{"compound": "bare Mo(110)", "system": "reaction [C6H5N]H* + Mo(NtBu)2(NMe2)2 → [C6H5N]Mo(NtBu)2(NMe2)* + HNMe2 (Mo(NtBu)2(NMe2)2 = bis(tert-butylimido)bis(dimethylamido)molybdenum) at a full inhibitor layer of aniline (bound by aniline → C6H6N* + ½ H2; 2.6 per nm²), 1.54 nm² cell", "method": "r2SCAN+rVV10", "remark": "not checked against measurements", "energy change of reaction from isolated reactants to adsorbed products [eV]": 0.24, "net reaction energy with reactants and products at infinite separation [eV]": -0.55}
{"compound": "Cu(111) with one Cu atom 2.1 Å below the surface replaced by Mg", "method": "r2SCAN+rVV10 on rescaled rev-vdW-DF2 geometries", "remark": "the same calculation in rev-vdW-DF2 missed its lab check on pure metals", "Mg-for-Cu substitution energy vs. solid magnesium and copper [eV]": 0.05, "energy of segregation from the corresponding site 4.1 Å deep to this site (negative if favorable) [eV]": -0.04}
{"compound": "a-InGaZnO4 (cooling rate 270 K/ps)", "system": "O atom (bonded to 3 Ga at 1.84 to 1.89 Å), no defects, quench #5", "method": "HSE06 on r2SCAN geometries", "remark": "such values missed their lab check; a learned potential made the glass", "NQCC C_Q for ¹⁷O [MHz]": 4.98}
{"compound": "amorphous indium gallium oxide with an atomic In:Ga ratio of 1:2", "system": "O atom (bonded to 2 In and 1 Ga; to 3 In and 1 Ga without the defect; 3.63 Å from the defect) at an O vacancy holding one H (charge +1; as H on metal; the missing O was bonded to 2 In and 1 Ga; nearest metals Ga at 1.9 Å, In at 2.2 Å, In at 2.4 Å, Ga at 3.0 Å and Ga at 3.4 Å)", "method": "r²SCAN", "remark": "such values missed their lab check; a learned potential made the glass", "NQCC C_Q for ¹⁷O [MHz]": 5.18, "EFG asymmetry parameter η": 0.40}
{"compound": "bare (100) face of TiN", "system": "reaction imidazole → N2C3H3* + H* (by N-H scission, with the H going to the surface's N), in-plane cell area 1.16 nm², pressure of the gas 10 Pa", "method": "transition-state theory on optB88-vdW//r2SCAN+rVV10", "remark": "r2SCAN+rVV10 missed its lab check on sticking probabilities; its electronic state is in doubt; the product can fall back, so it assumes a further step that takes 1 s; with estimated vibrations", "log10(net TOF / s⁻¹) at 150 °C, without competing reactions": -5.2, "log10(net TOF / s⁻¹) at 250 °C, without competing reactions": -6.6, "log10(net TOF / s⁻¹) at 350 °C, without competing reactions": -7.6, "log10(net TOF / s⁻¹) at 450 °C, without competing reactions": -8.3}
{"compound": "Cl-terminated Si(100)-(2×1), one Cl per dimer atom", "system": "etch step (*Ge)2(*GeCl)SiCl + Cl(g) → (*Ge)2SiCl2 + *GeCl• (Cl• breaking the Si-Ge dimer bond, from the Si side; Ge in place of three of the site's Si neighbours), in-plane supercell area: 1.18 nm2", "method": "HSE06-D3(BJ)//r2SCAN+rVV10", "remark": "not checked against measurements; without the halogen atom's spin-orbit coupling", "energy of adsorption before the reaction step (negative if bound) [eV]": -0.22}
{"compound": "monoclinic ZrO2", "space_group": "P21/c", "system": "vacancy of O next to a vacancy of O, charge +1, spin 1/2, on the O site with 4 Zr at a mean 2.21 Å and the O site with 3 Zr at a mean 2.09 Å, about C1 symmetry, nucleus: Zr with 5 O at 2.03 to 2.23 Å, 3.47 Å from the atom with the most spin", "method": "r2SCAN on HSE06 geometries", "remark": "hardly checked against measurements for such a metal; the orbital term is left out, and may be large; the isotropic part lacks core polarization; in a test radical the isotropic part was over 25% off the all-electron value", "⁹¹Zr anisotropic hyperfine coupling constant b (A∥ = a + 2b) [MHz]": -10.4}
{"compound": "a-Ta2O5 slab with 4.7 surface OH per nm²", "system": "reaction [C5H13O2Si]* + Ru(tmm)(CO)3 → [C5H13O2Si]Ru(tmm)(CO)2* + CO (Ru(tmm)(CO)3 = tricarbonyl(trimethylenemethane)ruthenium) at a full inhibitor layer of trimethoxy(propyl)silane (bound by Si(nPr)(OMe)3 + H* → SiC5H13O2* + CH4O; 1.6 per nm²), 1.27 nm² periodic slab model", "method": "rev-vdW-DF2//r2SCAN+rVV10", "remark": "not checked against measurements; one patch of a glass that a learned potential made; the slab has a lower form", "energy change of reaction from isolated reactants to adsorbed products [eV]": 1.03, "net reaction energy with reactants and products at infinite separation [eV]": 1.19}
{"compound": "a-Al2O3 slab with 7.2 surface OH per nm²", "system": "MoO2Cl2 adsorbed on a full inhibitor layer of 1,2-ethanedithiol (bound by ethanedithiol + OH* → C2H5S2* + H2O; 2.7 per nm²), less one molecule per cell,, 1.11 nm² periodic slab model", "method": "transition-state theory on ωB97M-V//r2SCAN+rVV10", "remark": "not checked against measurements; one patch of a glass that a learned potential made; the slab has a lower form; with estimated vibrations", "activation energy of non-dissociative desorption at 400 °C (Arrhenius) [eV]": 1.41, "250 °C rate constant for desorption as the intact molecule, as log10(k/s⁻¹)": 5.2, "400 °C rate constant for desorption as the intact molecule, as log10(k/s⁻¹)": 8.2, "550 °C rate constant for desorption as the intact molecule, as log10(k/s⁻¹)": 10.1}
{"compound": "elementary step CpH* → (Cp)* + H* over Ru(10-11)", "method": "r2SCAN+rVV10//rev-vdW-DF2", "remark": "the same calculation in rev-vdW-DF2 missed its lab check", "forward barrier E_a,fwd, referenced to the adsorbed reactant [eV]": 0.34, "E_TS relative to the gas-phase reactant [eV]": -2.83}
{"compound": "(100) surface of δ-ZnCl2", "system": "ligand transfer Cl* + H(Me2amd) → Me2amd* + HCl (Me2amd = N,N'-dimethylacetamidinate), which hands Me2amd to a top Zn atom (originally bonded to 4 Cl), in-plane supercell area: 1.82 nm2", "method": "rev-vdW-DF2//r2SCAN+rVV10", "remark": "not checked against measurements; other bonds change too; the product has a lower form", "reaction energy ΔE = E(separated products) − E(separated reactants) [eV]": 1.49}
{"compound": "F-covered W(110) at a coverage of 14.2 F atoms/nm², starting from the clean surface", "system": "removal of one surface atom as W(g), in-plane supercell area: 0.85 nm2", "method": "RPBE//r2SCAN+rVV10", "remark": "not checked against measurements; an upper bound", "ΔE_rem (minimum over sites found, any ligands supplied by the surface) [eV]": 7.08}
{"compound": "Pca2_1 HfO2 (001) slab in vacuum (6 cation layers)", "system": "polar c axis, 1×2 cell, 2 OH⁻ on the P+ face, 2 H⁺ on the P− face and 1 Zr_Hf per 52 Å², Zr in the P− surface cation layer", "method": "r2SCAN on r2SCAN+rVV10 geometries", "remark": "the same calculation in r2SCAN+rVV10 missed its lab check", "segregation energy from the film's middle (negative if favorable) [eV per Zr]": -0.131}
{"compound": "ordinary Si–O bond in the vicinity of the interface of amorphous HfO2 on amorphous SiO2", "system": "1.3 Å into the amorphous SiO2 from interface 1, total charge 0, reaction: Si-O + HF → Si-F + H-O", "method": "HSE", "remark": "one path at one site in one model; an end point may not be fully relaxed; more than one step, with one saddle converged; not checked against measurements", "activation energy for the reverse reaction, E_a,r [eV]": 0.12}
{"compound": "gas-phase bond fission of SnBr2I yielding SnBr2 + I", "method": "CCSD(T)//ωB97X-D3(BJ)", "remark": "not checked against measurements", "D_0 [eV]": 0.78}
{"compound": "w-AlN", "system": "titanium–hydrogen defect pair (Ti(Al)–H(i)), charge-state-specific ground-state geometry", "method": "DD-r2SCAN", "remark": "the pair may not be bound; not checked against measurements", "lowest principal value of the force dipole tensor at defect charge q = +2, Fermi level at the top of the valence band (positive when it dilates the crystal) [eV]": -0.6, "P_2 (principal elastic dipole components ordered P_1 ≤ P_2 ≤ P_3, positive = expansive), q = +2, E_F = E_VBM [eV]": 4.0, "P_1 in the +2 charge state for E_F = E_v (elastic dipole principal values ordered P_1 ≥ P_2 ≥ P_3, positive for dilatation of the crystal) [eV]": 18.4}
{"compound": "the reaction BH3* → BH2* + H* on Rh(111) precovered with 7.0 Cl per nm²", "system": "1.01 nm² cell", "method": "harmonic transition-state theory on rev-vdW-DF2", "remark": "this method missed its lab check on clean surfaces' barriers", "log10 of the reverse rate constant in s⁻¹ at 300 °C, per site at unit coverages": 10.0}
{"compound": "a-SiO2 with 4.1 surface OH sites per nm²", "system": "band of the Si-O stretch of OH bonded to Si (mixed with the bend of OH bonded to Si; motion of the slab's own bonds; one mode per cell) at the reacting site after the step O-H* + SiH2I2 → O-SiH2I* + HI, slab model with a cell area of 1.5 nm²", "method": "r2SCAN+rVV10", "remark": "such values missed their lab check in r2SCAN+rVV10; one small patch, and a learned potential made the glass; the product may have lower forms", "harmonic frequency ω [1/cm]": 908}
{"compound": "Si(001)-(2×1) with all other surface sites capped by H", "system": "reaction SiCl4(g) → SiCl3* + Cl* (dissociative adsorption; SiCl3 goes to the Ge atom and Cl to the Si atom) at the two atoms of one dimer (bare Si and bare Ge), 2.36 nm² simulation cell", "method": "r2SCAN+rVV10", "remark": "this method missed its lab check on barriers", "ΔE‡ (from the adsorbed state) [eV]": 0.36, "TS energy vs. separated reactants [eV]": -0.03, "backward reaction barrier [eV]": 2.33, "overall activation energy, largest rise from any state to a later one [eV]": 0.36}
{"compound": "Lu- and Nb-codoped o-Hf0.5Zr0.5O2 (Pca2₁), Lu at 12.5% and Nb at 12.5% of the cation sublattice", "system": "zero stress, single Hf12Zr12Lu4Nb4O64 SQS cell, homogeneous polarization switching with polar and spacer layers interchanged", "method": "DFT-LDA", "remark": "not checked against measurements; the band's highest image may be no saddle; another path to the same state is lower", "polarization reversal barrier [meV per formula unit]": 126.0}
{"compound": "aminated monoclinic HfO2(001), with 3.8 bridging NH2 and 3.8 bridging OH per nm², after adsorbing 5.7 HCl per nm²", "system": "1.05 nm² cell", "method": "r2SCAN+rVV10", "remark": "a rebuilt layer, which a real surface needn't reach; the starting surface has a lower form", "avg. Bader partial charge, added H on 1 N [e]": 0.43, "d(H-N), mean for added H bonded to 1 N [angstrom]": 1.031}
{"compound": "reaction Ti(N(CH3)2)2Cl2* → Ti(CH3NCH2)(N(CH3)2)Cl2* + H* on Si-terminated C54-TiSi2(111)", "method": "optB88-vdW//rev-vdW-DF2", "remark": "the same calculation in rev-vdW-DF2 missed its lab check; the barrier may be too low, as DFT didn't follow the whole path", "forward barrier E_a,fwd, referenced to the adsorbed reactant [eV]": 1.37, "E_TS relative to the gas-phase reactant [eV]": -0.46}
{"compound": "LiSrGe2", "space_group": "Pnma", "system": "r2SCAN structure, axes b < a < c", "method": "GGA-PBEsol", "average Fermi velocity [×10⁵ m/s]": 5.94}
{"compound": "bare Co(0001)", "system": "ordered monolayer of the sulfonic acid C12H26O3S (R-SO3H → RSO3* + ½ H2, R = dodecyl), 3.81 molecules per nm², 1 per cell", "method": "r2SCAN+rVV10 on rev-vdW-DF2 geometries", "remark": "not checked against measurements; uncertain by about 0.2 μB", "Δμ_spin of the ferromagnetic slab (coated − uncoated) [μB per molecule]": 0.4}